First-principles data

formula  case  theory  remark  valence band maximum relative to the vacuum above [eV]  conduction band minimum relative to the vacuum above [eV]
anti-aligned CaI2 bilayer in the AbC AcB registry  sites lettered from the bottom, anions in capitals  optB86b-vdW  not checked against measurements  -6.739  -3.036